Simulation summary

[vdW-DF-cx] ScNbSi2 (space group Pmc21), neutral Si interstitial, 32-atom cell, from the pure elements (remark: doubtful: it includes the strain energy of another functional's geometry): formation energy = 3.56 eV
[GGA-PBEsol] zinc-blende SiSn, neutral vacant tin site, 32-site supercell, μ_Sn at the Sn-rich limit: formation energy = 3.50 eV
[GGA-PBEsol] Sc3C2F (space group No. 164), neutral vacant fluorine site, 24-atom simulation cell, with respect to the elemental phases: formation energy = 5.76 eV
[rSCAN] D023 ZrAl3 (space group No. 139), neutral vacant zirconium site, 40-site supercell, μ_Al at the Al-rich limit (remark: doubtful: it includes the strain energy of another functional's geometry): formation energy = 0.72 eV
[SevenNet-0+D3(BJ) (machine-learned potential)] Cd3Hg3Se5Te (space group No. 156), neutral selenium self-interstitial, 36-atom simulation cell, with respect to the elemental phases: formation energy = 0.40 eV
[r²SCAN] AlBN2 (space group No. 160), neutral vacant nitrogen site (next to 1 Al and 3 B), 28-atom simulation cell, with respect to the elemental phases (remark: doubtful): formation energy = 4.91 eV
[rev-vdW-DF2] NbRu3Al2 (space group Cmmm), neutral B interstitial, 24-atom cell, from the pure elements (remark: doubtful: it includes the strain energy of another functional's geometry): formation energy = 1.72 eV
[r²SCAN] TiP2S6 (space group No. 43), neutral vacant sulfur site (site 2 of 3), 36-atom simulation cell, with respect to the elemental phases: formation energy = 1.54 eV
[GGA-PBEsol] alpha-Ge3N4, neutral oxygen interstitial defect, 28-site supercell, μ_N at the N-rich limit (remark: doubtful: it includes the strain energy of another functional's geometry): formation energy = 1.09 eV
[SevenNet-0 (machine-learned potential)] alpha-PbO2-type GeO2 (space group Pbcn), neutral Ge vacancy, 24-atom cell, O-rich: formation energy = 6.20 eV
[GGA-PBEsol] FeSi-type AuBe, neutral boron interstitial defect, 32-site supercell, μ_Be at the Be-rich limit (remark: doubtful): formation energy = 1.73 eV
[PET-OMat-S (machine-learned potential)] InCu7O4 (space group No. 10), neutral vacant copper site (site 4 of 4), 24-atom simulation cell, with respect to the elemental phases: formation energy = -0.13 eV
[GGA-PBEsol] Na2ZnS2 (space group No. 72), neutral vacant zinc site, 30-atom simulation cell, with respect to the elemental phases (remark: doubtful: it includes the strain energy of another functional's geometry): formation energy = 3.74 eV
[GGA-PBE] Si4Ge3C (space group P-43m), neutral Ge vacancy, 32-atom cell, from the pure elements: formation energy = 1.84 eV
[vdW-DF] rhombohedral graphite (C), neutral lithium interstitial defect, biaxially strained by -0.75% in the (0001) plane, supercell of 32 atoms, pure-element chemical potentials (remark: doubtful: it includes the strain energy of another functional's geometry): formation energy = 0.28 eV
[r²SCAN] InGaMgO4 (space group R3m), neutral Mg vacancy, 28-atom cell, from the pure elements: formation energy = 9.65 eV
[r²SCAN] SnGe2Te3 (space group No. 8), neutral vacant tellurium site (site 3 of 3), 24-atom simulation cell, with respect to the elemental phases (remark: doubtful: it includes the strain energy of another functional's geometry): formation energy = 2.39 eV
[BLYP] HfSnTe4 (space group No. 82), neutral vacant hafnium site, biaxially strained by -1.2% in the (001) plane, supercell of 30 atoms, pure-element chemical potentials: formation energy = 2.37 eV
[PW91] VMoN2 (space group No. 187), neutral nitrogen self-interstitial, 32-atom simulation cell, with respect to the elemental phases (remark: doubtful: it includes the strain energy of another functional's geometry): formation energy = 3.85 eV
[MACE-MPA-0 (machine-learned potential)] cubic SrTiO3 (space group Pm-3m), neutral Sr vacancy, 40-atom cell, from the pure elements: formation energy = 7.69 eV
[optB86b-vdW] GeSi2 (space group No. 2), neutral vacant silicon site (site 3 of 4), 24-site supercell, μ_Ge at the Ge-rich limit (remark: doubtful: it includes the strain energy of another functional's geometry): formation energy = 2.18 eV
[GGA-PBEsol] Hf3TiO8 (space group P-43m), neutral O vacancy (4-fold site), 24-atom cell, from the pure elements: formation energy = 5.86 eV
[vdW-DF-cx] In2Ga2S3Se (space group P3m1), neutral In vacancy (next to 1 Ga and 3 Se), 32-atom cell, from the pure elements (remark: doubtful: it includes the strain energy of another functional's geometry): formation energy = 2.60 eV
[GGA-PBE] V2CoNiSi2 (space group P-4m2), neutral Si-on-Ni antisite, 24-atom cell, from the pure elements: formation energy = 2.24 eV
[PET-MAD-S 1.6 (machine-learned potential)] Hf2TiN3 (space group No. 164), neutral vacant hafnium site, 24-atom simulation cell, with respect to the elemental phases: formation energy = 2.06 eV
[SevenNet-0 (machine-learned potential)] Ni2SbTe2 (space group No. 194), neutral vacant tellurium site, 30-atom simulation cell, with respect to the elemental phases (remark: doubtful: it includes the strain energy of another functional's geometry): formation energy = 1.14 eV
[GGA-PBEsol] BaAl4 (space group No. 139), neutral vacant aluminum site (5-fold site), 45-site supercell, μ_Al at the Al-rich limit (remark: doubtful): formation energy = 1.31 eV
[r²SCAN] HfTaSe3Te (space group No. 6), neutral vacant selenium site (site 5 of 6), 24-atom simulation cell, with respect to the elemental phases (remark: doubtful: it includes the strain energy of another functional's geometry): formation energy = 2.93 eV
[PET-OMat-S (machine-learned potential)] In3GaAlSb5 (space group No. 160), neutral vacant indium site (site 1 of 3), 40-atom simulation cell, with respect to the elemental phases: formation energy = 1.85 eV
[PBE+D3] In2PAs (space group No. 115), neutral vacant phosphorus site, 32-atom simulation cell, with respect to the elemental phases (remark: doubtful: it includes the strain energy of another functional's geometry): formation energy = 2.64 eV
[MACE-MPA-0 (machine-learned potential)] YSc3AlN5 (space group No. 8), neutral vacant nitrogen site (next to 4 Sc and 2 Y), 50-atom simulation cell, with respect to the elemental phases: formation energy = 2.88 eV
[MACE-MPA-0 (machine-learned potential)] LaHg2 (space group P6/mmm), neutral La vacancy, under -1% of biaxial strain in the (0001) plane, 36-atom cell, La-rich: formation energy = 1.95 eV